DFT results

amorphous HfO2 with 6.7 OH per nm², Cl atom (bonded to Hf of the surface) of reacted GeCl4 (split into Cl3Ge (on O) and Cl (on Hf)), coverage 0.84 per nm²
functional: r2SCAN on r2SCAN+rVV10 geometries
remark: one small patch, and a learned potential made the glass; other products may be lower
initial-state Bader charge of Cl (no core hole): -0.71 e
final-state partial charge on Cl from Bader analysis, including the charge of the core hole: 0.04 e
number of electrons gained by the adsorbate on core-hole formation from Bader analysis, which overestimates the charge transfer: 0.19

amorphous SiO2 bearing 4.1 OH groups per square nanometer, Cl atom (in Cl2Ge; bonded to Ge; one of 2 alike) of the adsorbed product of the step O-H* + O-GeCl3* → (O)2GeCl2* + HCl (earlier: GeCl4 binds at O-H and loses Cl as HCl), coverage 0.69 per nm²
functional: r2SCAN on r2SCAN+rVV10 geometries
remark: one small patch, and a learned potential made the glass; the surface is metastable, as it has a lower form; the product may have lower forms
initial-state Bader charge of Cl (no core hole): -0.48 e
final-state partial charge on Cl from Bader analysis, including the charge of the core hole: 0.17 e
number of electrons gained by the adsorbate on core-hole formation from Bader analysis, which overestimates the charge transfer: 0.21

Pd(111) (clean surface), Cl atom (bonded to 3 Pd of the surface) of the adsorbed product of the step MoCl5 → MoCl4* + Cl*, coverage 0.95 per nm²
functional: r2SCAN on r2SCAN+rVV10 geometries
remark: may be in another magnetic state; the product may have lower forms
initial-state Bader charge of Cl (no core hole): -0.38 e
final-state partial charge on Cl from Bader analysis, including the charge of the core hole: 0.01 e
number of electrons gained by the adsorbate on core-hole formation from Bader analysis, which overestimates the charge transfer: 0.69

adsorbate-free β-Ga2O3(010), Cl atom (bonded to O of the surface) of reacted Cl2 (split into Cl (on O) and Cl (on Ga)), coverage 0.73 per nm²
functional: r2SCAN on r2SCAN+rVV10 geometries
remark: the surface is metastable, as it has a lower form; other products may be lower; less sure, as electrons probably drifted into a level that the hole pulls down
final-state partial charge on Cl from Bader analysis, including the charge of the core hole: 0.49 e
number of electrons gained by the adsorbate on core-hole formation from Bader analysis, which overestimates the charge transfer: 0.66

(100)-oriented Si0.5Ge0.5 in the 2×1 dimer reconstruction with one chemisorbed Cl at every dimer atom, Cl atom (bonded to Si of the surface) of reacted ClF3 (split into Cl (on Si) and 3 × F (on Si)), coverage 0.82 per nm²
functional: r2SCAN on r2SCAN+rVV10 geometries
remark: one random arrangement of the alloy; other products may be lower
initial-state Bader charge of Cl (no core hole): -0.72 e
final-state partial charge on Cl from Bader analysis, including the charge of the core hole: 0.01 e
number of electrons gained by the adsorbate on core-hole formation from Bader analysis, which overestimates the charge transfer: 0.26

hydroxylated wurtzite ZnO(0001) (5.6 bridging OH/nm²), Cl atom (bonded to O and Zn of the surface; accepting an H bond from O) of reacted Cl2 (split into Cl (on Zn) and Cl (on O and Zn)), coverage 0.92 per nm²
functional: r2SCAN on r2SCAN+rVV10 geometries
remark: the slab has an unscreened polarization field; other products may be lower
initial-state Bader charge of Cl (no core hole): 0.10 e

hydroxyl-terminated hexagonal La2O3(0001) with a surface OH density of 10.0 nm⁻², Cl atom (bonded to 2 La of the surface; accepting 3 H bonds from O) of reacted SiMe3Cl (split into C3H9Si (on O) and Cl (on La)), coverage 0.83 per nm²
functional: r2SCAN on r2SCAN+rVV10 geometries
remark: one of several forms of this termination; the surface is metastable, as it has a lower form; other products may be lower; a little less sure, as it converged slowly
final-state partial charge on Cl from Bader analysis, including the charge of the core hole: 0.00 e
number of electrons gained by the adsorbate on core-hole formation from Bader analysis, which overestimates the charge transfer: 0.16